Relaxed structures from a DFT study of the In vacancy at the In core of the 90° Shockley partial in InP (F-43m)

They can include metastable forms and reference structures, such as a clean host or a free molecule. Learned potentials proposed many of the starting structures, and made any amorphous part.

The defect in the dipole's cell (In287P288, charge -2, net moment 1 μB), relaxed in r2SCAN:
575
Lattice="20.4103 -20.5032 0.021 22.9027 20.5032 -0.0398 0 0 16.707" pbc="T T T"
P 11.415 -10.667 0.019
P 21.134 -7.264 0.006
P 28.301 -7.264 0.003
In 8.95 -6.357 0.006
In 23.543 -6.399 0.003
In 30.702 -6.428 0.02
P 30.778 -3.865 0.006
P 37.698 -3.922 -0.008
P 23.686 -3.836 0.001
In 18.917 -2.984 0
In 26.094 -2.957 -0.007
P 36.884 2.937 -0.01
P 22.058 2.991 -0.008
P 14.988 3.11 -0.007
In 17.364 3.906 0.003
In 24.48 3.866 -0.011
P 17.436 6.449 0.008
P 24.594 6.423 -0.006
P 31.88 6.361 0.033
In 12.641 7.256 -0.014
In 19.828 7.29 -0.002
In 27.017 7.272 -0.002
In 34.306 7.251 -0.009
P 12.645 9.798 -0.011
P 19.844 9.84 0.002
P 27.052 9.833 -0.009
In 15.04 10.632 0.03
In 22.24 10.706 -0.011
In 29.472 10.695 0.001
P 22.196 13.263 -0.018
P 29.44 13.255 -0.022
In 17.393 14.035 -0.008
In 24.604 14.126 -0.028
In 31.87 3.778 0.101
P 15.008 13.178 0.079
In 14.519 0.599 0.226
In 33.182 -3.068 0.262
P 33.936 -0.61 0.873
In 12.046 0.609 1.532
P 36.012 -0.617 1.755
P 12.76 -3.731 1.948
In 12.67 -6.308 2.038
P 30.034 -0.488 2.003
In 25.363 0.447 2
In 40.892 0.447 2.022
P 11.421 3.055 2.039
In 6.743 3.907 2.026
In 9.052 7.293 2.04
In 23.243 17.525 2.039
P 22.9 20.074 1.995
P 17.639 -17.507 2.084
In 20.056 -16.656 2.078
P 19.919 -14.098 2.087
P 27.073 -14.048 2.07
In 15.031 -13.268 2.096
In 22.329 -13.25 2.081
P 15.035 -10.686 2.092
P 22.286 -10.688 2.087
P 29.444 -10.668 2.082
In 31.855 -9.891 2.091
In 10.213 -9.761 2.112
In 17.463 -9.824 2.095
In 24.686 -9.824 2.086
P 31.846 -7.354 2.092
P 17.512 -7.254 2.101
P 24.718 -7.265 2.089
P 10.228 -7.177 2.096
In 19.94 -6.404 2.095
In 27.118 -6.417 2.086
P 27.223 -3.859 2.079
P 5.232 -3.808 2.095
P 20.088 -3.841 2.102
In 36.521 -3.126 2.097
In 22.514 -2.966 2.086
In 29.621 -3.028 2.091
In 7.659 -2.91 2.123
In 15.277 -2.931 2.069
P 15.893 -0.44 2.132
P 22.916 -0.423 2.066
In 4.79 0.425 2.108
In 18.264 0.428 2.115
P 4.387 2.974 2.068
P 18.497 2.985 2.089
P 25.698 2.995 2.066
In 35.547 3.715 2.078
In 28.16 3.825 2.073
In 20.89 3.857 2.088
In 13.78 3.953 2.062
P 35.509 6.317 2.066
P 21.001 6.415 2.087
P 28.238 6.395 2.08
P 13.838 6.486 2.09
In 30.675 7.244 2.125
In 16.242 7.271 2.098
In 23.402 7.286 2.085
P 16.247 9.815 2.115
P 23.437 9.844 2.081
P 30.703 9.826 2.09
In 18.637 10.672 2.092
In 25.848 10.707 2.079
P 18.591 13.224 2.09
P 25.816 13.267 2.068
In 20.979 14.098 2.071
In 28.233 14.14 2.07
P 20.853 16.653 2.052
In 34.229 -6.529 2.213
P 7.241 -0.375 2.245
P 33.034 2.88 2.236
P 34.171 -3.996 2.382
In 32.363 0.397 2.634
P 12.322 -0.426 3.889
In 28.825 0.425 4.046
In 37.122 0.423 3.983
In 11.631 -2.892 4.098
P 3.538 -0.448 4.148
P 26.429 -0.434 4.139
P 39.609 -0.43 4.05
In 1.139 0.431 4.139
P 14.916 2.975 4.132
P 36.859 2.97 4.147
P 7.861 3.125 4.143
In 39.299 3.836 4.128
In 10.248 3.951 4.131
P 10.249 6.494 4.128
P 24.443 16.653 4.136
In 19.65 17.533 4.13
P 21.227 -17.52 4.178
In 23.63 -16.665 4.181
P 16.28 -14.103 4.179
P 23.503 -14.107 4.178
In 18.704 -13.251 4.176
In 25.895 -13.247 4.178
P 11.419 -10.681 4.192
P 18.677 -10.686 4.178
P 25.849 -10.693 4.178
In 28.245 -9.863 4.174
In 13.833 -9.772 4.175
In 21.093 -9.834 4.177
P 21.136 -7.271 4.179
P 28.247 -7.322 4.177
P 13.859 -7.188 4.159
In 30.66 -6.581 4.186
In 16.307 -6.366 4.189
In 23.543 -6.403 4.176
In 9.031 -6.234 4.189
P 30.643 -4.059 4.163
P 37.711 -3.896 4.198
P 16.426 -3.801 4.203
P 23.679 -3.844 4.173
P 9.064 -3.632 4.191
In 3.949 -2.987 4.176
In 18.891 -2.965 4.188
In 26.087 -2.982 4.166
In 14.712 0.401 4.217
In 21.767 0.439 4.188
P 29.352 2.949 4.184
P 22.076 2.99 4.172
In 17.303 3.833 4.171
In 24.497 3.859 4.159
P 17.404 6.392 4.184
P 24.611 6.422 4.166
P 31.876 6.353 4.235
In 34.309 7.234 4.161
In 12.645 7.295 4.177
In 19.799 7.254 4.175
In 27.033 7.285 4.165
P 12.64 9.834 4.177
P 19.827 9.81 4.176
P 27.078 9.854 4.163
In 15.049 10.622 4.21
In 22.223 10.683 4.17
In 29.502 10.74 4.171
P 22.176 13.239 4.161
P 29.509 13.319 4.154
In 17.396 14.054 4.184
In 24.579 14.101 4.154
P 19.337 -0.431 4.251
In 31.855 3.769 4.32
P 15.028 13.159 4.257
In 8.355 0.611 4.359
In 32.935 -3.106 4.459
P 32.248 -0.63 5.104
In 10.82 0.598 5.66
P 30.168 -0.626 5.961
P 36.143 -0.488 6.134
In 29.583 -3.119 6.239
In 40.839 0.433 6.153
P 11.423 3.044 6.183
In 13.807 3.861 6.233
In 28.126 3.855 6.247
P 13.83 6.418 6.245
In 9.053 7.284 6.23
P 25.803 13.246 6.24
In 20.974 14.1 6.247
In 28.218 14.115 6.238
P 20.84 16.656 6.224
In 23.23 17.528 6.224
P 22.866 20.077 6.192
P 17.607 -17.516 6.264
In 20.029 -16.665 6.271
P 19.904 -14.104 6.27
P 27.074 -14.065 6.276
In 22.316 -13.257 6.273
In 15.073 -13.225 6.27
P 15.051 -10.654 6.262
P 22.277 -10.694 6.27
P 29.445 -10.672 6.264
In 31.849 -9.87 6.29
In 10.215 -9.765 6.279
In 17.479 -9.815 6.267
In 24.677 -9.833 6.269
P 17.525 -7.253 6.265
P 24.704 -7.276 6.269
P 31.845 -7.331 6.297
P 10.227 -7.181 6.276
In 19.949 -6.404 6.268
In 27.107 -6.447 6.27
In 12.663 -6.3 6.269
P 27.187 -3.893 6.266
P 5.203 -3.841 6.258
P 20.095 -3.845 6.267
P 12.734 -3.717 6.279
In 22.519 -2.974 6.265
In 36.509 -3.034 6.269
In 7.616 -2.913 6.261
In 15.232 -2.913 6.311
P 6.993 -0.429 6.266
P 22.922 -0.432 6.279
In 4.624 0.414 6.278
In 18.092 0.432 6.327
In 25.336 0.46 6.257
P 4.377 2.977 6.251
P 18.472 2.977 6.266
P 25.679 3.005 6.26
In 20.878 3.841 6.257
In 35.64 3.838 6.275
In 6.751 3.883 6.279
P 20.994 6.402 6.262
P 28.228 6.417 6.262
P 35.557 6.402 6.252
In 16.223 7.249 6.274
In 23.398 7.27 6.254
In 30.663 7.268 6.301
P 16.24 9.797 6.296
P 23.431 9.829 6.255
P 30.698 9.841 6.266
In 18.632 10.654 6.265
In 25.844 10.688 6.251
P 18.594 13.204 6.263
In 34.238 -6.517 6.359
P 15.632 -0.375 6.45
P 33.218 2.939 6.416
P 34.19 -3.978 6.463
In 33.835 0.45 6.806
P 10.511 -0.445 8.009
In 29.108 0.433 8.189
In 37.366 0.397 8.186
P 13.884 -7.218 8.341
P 37.696 -3.922 8.347
In 26.095 -2.957 8.348
In 11.247 -2.893 8.259
P 26.615 -0.429 8.274
P 39.762 -0.447 8.289
P 36.881 2.935 8.346
P 7.905 2.964 8.334
P 29.386 2.978 8.313
P 14.981 3.097 8.347
In 39.297 3.847 8.327
In 10.242 3.893 8.263
In 24.476 3.863 8.347
P 10.239 6.446 8.307
P 24.591 6.419 8.35
In 12.637 7.251 8.327
In 34.307 7.25 8.344
P 12.644 9.794 8.34
P 27.05 9.828 8.346
In 22.234 10.697 8.344
P 29.438 13.249 8.334
P 22.184 13.252 8.336
In 17.391 14.035 8.347
In 24.59 14.112 8.331
P 24.458 16.664 8.31
In 19.643 17.5 8.321
P 21.235 -17.52 8.356
In 23.647 -16.673 8.382
P 16.282 -14.093 8.363
P 23.514 -14.107 8.358
In 18.705 -13.243 8.364
In 25.903 -13.223 8.367
P 11.415 -10.668 8.373
P 18.674 -10.678 8.361
P 25.872 -10.664 8.356
In 13.838 -9.792 8.357
In 21.091 -9.828 8.36
In 28.273 -9.824 8.355
P 21.134 -7.264 8.361
P 28.301 -7.267 8.359
In 8.945 -6.35 8.366
In 16.325 -6.393 8.358
In 23.543 -6.398 8.358
In 30.701 -6.43 8.376
P 30.778 -3.867 8.36
P 8.839 -3.806 8.368
P 16.467 -3.836 8.362
P 23.687 -3.836 8.356
In 3.968 -2.966 8.36
In 18.912 -2.986 8.363
P 3.554 -0.432 8.413
P 19.311 -0.446 8.381
In 1.14 0.427 8.353
In 8.087 0.356 8.422
In 21.726 0.44 8.35
P 22.053 2.988 8.353
In 17.355 3.896 8.356
P 17.432 6.44 8.362
P 31.881 6.361 8.386
In 19.822 7.282 8.351
In 27.015 7.267 8.353
P 19.838 9.833 8.357
In 15.037 10.63 8.382
In 29.471 10.691 8.357
P 15.007 13.177 8.432
In 31.872 3.777 8.454
In 33.18 -3.067 8.615
In 14.479 0.589 8.577
P 33.935 -0.611 9.227
In 11.942 0.657 9.78
P 36.011 -0.617 10.118
P 12.719 -3.685 10.309
P 17.635 -17.508 10.444
In 20.053 -16.658 10.45
P 19.919 -14.099 10.446
P 27.086 -14.099 10.431
In 22.331 -13.253 10.449
P 15.034 -10.685 10.448
P 22.287 -10.69 10.444
P 29.448 -10.687 10.437
In 31.854 -9.899 10.445
In 24.686 -9.823 10.444
P 31.846 -7.36 10.446
P 24.719 -7.265 10.443
In 27.119 -6.419 10.442
In 12.654 -6.273 10.394
P 27.225 -3.86 10.433
P 5.228 -3.81 10.448
In 22.514 -2.968 10.441
In 29.623 -3.029 10.445
In 15.245 -2.938 10.428
P 30.037 -0.489 10.358
P 22.919 -0.426 10.426
In 25.365 0.446 10.356
In 40.882 0.445 10.402
P 4.433 2.951 10.416
P 18.475 2.977 10.45
P 25.698 2.994 10.422
P 11.408 3.091 10.358
In 35.547 3.714 10.434
In 20.874 3.849 10.446
In 28.16 3.824 10.427
In 13.765 3.965 10.399
P 35.508 6.317 10.421
P 20.992 6.407 10.443
P 28.238 6.394 10.435
P 13.834 6.493 10.436
In 9.052 7.268 10.403
In 16.238 7.271 10.449
In 23.395 7.28 10.44
P 23.432 9.838 10.435
P 30.703 9.825 10.445
In 18.634 10.67 10.446
In 25.844 10.704 10.433
P 18.589 13.221 10.445
P 25.814 13.261 10.421
In 20.976 14.095 10.428
In 28.231 14.146 10.424
P 20.849 16.649 10.409
In 23.239 17.522 10.402
P 22.882 20.068 10.409
In 15.03 -13.268 10.452
In 10.213 -9.757 10.464
In 17.462 -9.826 10.451
P 17.513 -7.257 10.458
P 10.225 -7.175 10.45
In 19.94 -6.407 10.451
P 20.089 -3.845 10.459
In 36.522 -3.126 10.453
In 7.612 -2.771 10.453
P 15.8 -0.437 10.529
In 4.919 0.391 10.452
In 18.194 0.422 10.495
In 6.833 3.833 10.501
In 30.675 7.244 10.479
P 16.244 9.814 10.467
In 34.228 -6.532 10.567
P 33.034 2.88 10.59
P 34.171 -3.998 10.734
P 7.363 -0.266 10.728
In 32.366 0.396 10.988
P 12.036 -0.352 12.255
In 37.123 0.424 12.341
P 39.604 -0.434 12.424
In 28.829 0.425 12.4
In 10.108 3.86 12.428
P 21.256 -17.521 12.531
In 23.676 -16.693 12.524
P 16.28 -14.104 12.533
P 23.52 -14.124 12.53
In 18.704 -13.252 12.532
In 25.912 -13.257 12.522
P 11.417 -10.679 12.545
P 18.678 -10.688 12.533
P 25.853 -10.699 12.529
In 28.249 -9.871 12.526
In 13.829 -9.765 12.525
In 21.093 -9.836 12.531
P 21.138 -7.274 12.532
P 28.249 -7.327 12.53
P 13.853 -7.178 12.505
In 30.661 -6.583 12.539
In 16.304 -6.367 12.542
In 23.543 -6.403 12.529
In 9.017 -6.222 12.535
P 30.644 -4.061 12.517
P 23.682 -3.846 12.526
P 9.009 -3.644 12.52
In 3.963 -2.963 12.527
In 18.884 -2.97 12.54
In 26.089 -2.983 12.519
In 11.525 -2.883 12.452
P 3.628 -0.424 12.517
P 26.435 -0.435 12.491
In 1.218 0.433 12.509
In 21.754 0.437 12.539
P 7.893 2.733 12.494
P 29.353 2.949 12.538
P 14.872 2.979 12.485
P 22.07 2.987 12.525
P 36.859 2.971 12.504
In 17.276 3.824 12.528
In 39.298 3.836 12.486
In 24.492 3.857 12.513
P 10.242 6.426 12.481
P 17.392 6.385 12.538
P 24.608 6.421 12.52
In 19.79 7.249 12.53
In 34.308 7.236 12.514
In 12.622 7.271 12.524
In 27.03 7.285 12.519
P 12.633 9.816 12.53
P 19.825 9.806 12.53
P 27.075 9.852 12.516
In 22.222 10.684 12.524
In 29.498 10.74 12.524
P 22.182 13.241 12.515
P 29.505 13.314 12.505
In 17.393 14.05 12.539
In 24.587 14.108 12.507
P 24.458 16.66 12.491
In 19.65 17.53 12.488
P 37.712 -3.9 12.554
P 16.418 -3.803 12.553
P 19.319 -0.434 12.601
In 14.533 0.418 12.567
P 31.876 6.353 12.589
In 15.04 10.612 12.563
P 15.026 13.152 12.61
In 31.855 3.77 12.674
In 32.937 -3.108 12.811
P 32.251 -0.632 13.458
P 30.171 -0.625 14.314
P 7.41 -0.256 14.381
In 11.079 0.634 14.363
P 36.139 -0.491 14.486
In 4.947 0.417 14.545
In 40.864 0.436 14.506
P 11.372 3.122 14.548
In 6.843 3.854 14.477
P 22.896 20.081 14.539
P 17.619 -17.515 14.615
In 20.045 -16.668 14.613
P 19.911 -14.106 14.621
P 27.09 -14.084 14.615
In 22.325 -13.263 14.612
In 15.072 -13.224 14.62
P 15.05 -10.655 14.609
P 22.279 -10.698 14.621
P 29.451 -10.68 14.615
In 31.851 -9.873 14.641
In 10.215 -9.762 14.631
In 17.478 -9.817 14.619
In 24.677 -9.832 14.613
P 17.526 -7.255 14.614
P 24.705 -7.275 14.62
P 10.222 -7.179 14.621
In 19.95 -6.406 14.619
In 27.108 -6.446 14.62
In 12.656 -6.296 14.614
P 27.189 -3.893 14.619
P 5.249 -3.8 14.604
P 20.098 -3.849 14.615
P 12.718 -3.707 14.606
In 29.584 -3.117 14.591
In 22.521 -2.976 14.615
In 36.509 -3.035 14.622
In 7.643 -2.775 14.603
P 22.929 -0.436 14.619
In 25.34 0.46 14.605
P 4.447 2.967 14.59
P 18.461 2.976 14.615
P 25.681 3.005 14.61
In 20.871 3.842 14.607
In 35.64 3.84 14.629
In 13.802 3.876 14.597
In 28.127 3.856 14.6
P 13.819 6.426 14.602
P 20.993 6.404 14.614
P 28.228 6.418 14.614
P 35.556 6.404 14.605
In 16.219 7.248 14.628
In 9.058 7.272 14.566
In 23.398 7.275 14.606
P 16.238 9.796 14.649
P 23.437 9.836 14.608
P 30.698 9.842 14.618
In 18.632 10.654 14.618
In 25.85 10.703 14.603
P 18.597 13.205 14.616
P 25.823 13.264 14.592
In 20.979 14.102 14.6
In 28.24 14.151 14.585
P 20.851 16.659 14.579
In 23.243 17.532 14.575
P 31.846 -7.333 14.65
In 34.238 -6.519 14.712
In 15.22 -2.912 14.657
In 18.056 0.432 14.662
In 30.663 7.269 14.655
P 34.191 -3.98 14.816
P 15.577 -0.364 14.762
P 33.218 2.94 14.77
In 33.837 0.452 15.158
P 10.509 -0.49 16.547
In 29.106 0.433 16.541
In 37.368 0.4 16.53
In 11.277 -2.958 16.632
P 26.612 -0.428 16.626
P 39.762 -0.448 16.629
P 21.253 -17.522 16.699
In 23.663 -16.676 16.677
P 16.283 -14.092 16.713
P 23.521 -14.109 16.702
In 18.706 -13.243 16.71
In 25.904 -13.215 16.683
P 18.675 -10.678 16.712
P 25.873 -10.658 16.701
In 13.84 -9.798 16.704
In 21.091 -9.828 16.709
In 28.274 -9.82 16.698
P 13.887 -7.226 16.679
In 16.327 -6.393 16.705
P 8.849 -3.809 16.698
P 16.471 -3.836 16.699
In 3.998 -2.948 16.69
P 3.679 -0.401 16.657
P 19.327 -0.446 16.693
In 1.225 0.43 16.661
In 8.073 0.413 16.696
In 21.738 0.442 16.684
P 7.894 3.002 16.667
P 29.386 2.978 16.666
In 39.301 3.848 16.674
In 10.24 3.911 16.687
P 10.241 6.458 16.666
P 24.484 16.682 16.663
In 19.647 17.5 16.671
